{"compound": "Fe2Pd3Ni3", "space_group": "No. 47", "system": "-3% biaxial strain in (001), no Poisson relaxation", "method": "DFT (LDA)", "DOS near E_F (about ±0.2 eV) [states/eV per atom]": 0.879, "spin polarization ratio near the Fermi energy [%]": -62.62, "largest local magnetic moment (spin contribution) [μB]": 2.914, "MAE per atom (> 0 for easy axis) [meV atom⁻¹]": 0.046, "K_u [MJ/m³]": 0.656, "μ_orb of the most magnetic element [μB]": 0.061}
{"compound": "Ti2FeIr", "space_group": "No. 123", "method": "mBEEF", "volume [A^3/atom]": 14}
{"compound": "C5H6N4S", "space_group": "No. 4", "method": "rVV10", "volume [A^3/atom]": 10}
{"compound": "MgTiCdGa", "space_group": "No. 47", "method": "LAK", "reflectivity R(λ = 589 nm) [%]": 48.07, "RI at 589 nm": 3.289, "imaginary part of the refractive index at 589 nm": 2.634, "RI at 193 nm": 0.776, "imaginary part of the refractive index at 193 nm": 2.604}
{"compound": "NaBaLaBr6", "space_group": "No. 143", "method": "B3LYP", "computed smallest valence-to-conduction band gap at the same k-point [eV]": 5.228}
{"compound": "Nb6MnAl", "space_group": "No. 200", "method": "PET-OMat-S (machine-learned potential)", "bulk modulus B_0 [GPa]": 176}
{"compound": "Pb2LaTaO6", "space_group": "No. 12", "method": "TASK", "computed E_gap [eV]": 3.5}
{"compound": "CrGaB2O6", "space_group": "No. 148", "system": "+0.75% uniaxial strain parallel to [0001]", "method": "DFT-PBEsol", "average transverse strain [%]": -0.155}
{"compound": "Hf2O3", "space_group": "C2/m", "system": "-1.5% uniaxial strain along [010]", "method": "DFT-r2SCAN", "longest Hf bond length in the first coordination shell [Å]": 2.233, "average transverse strain [%]": 0.541}
{"compound": "Na2GeI4", "space_group": "I4/mmm", "method": "evGW0@r2SCAN", "computed smallest valence-to-conduction band gap at the same k-point [eV]": 1.453}
{"compound": "ordered MnAl0.5Ga0.5", "space_group": "No. 123", "method": "DFT-PBEsol", "theoretical density [g cm⁻³]": 6.734, "avg. NN distance r_NN [Å]": 2.591, "unit-cell parameter a [Å]": 3.805, "c-axis length [Å]": 3.518, "average distance from the Al site to its 12 nearest neighbors [Å]": 2.624}
{"compound": "TiVNbN3", "space_group": "No. 156", "method": "MACE-MPA-0 (machine-learned potential)", "G_Hill [GPa]": 123.8, "Young's modulus (Voigt–Reuss–Hill average) [GPa]": 321.0, "C11 [GPa]": 428.9, "C12 [GPa]": 161.8, "C13 [GPa]": 212.9, "C33 [GPa]": 337.2}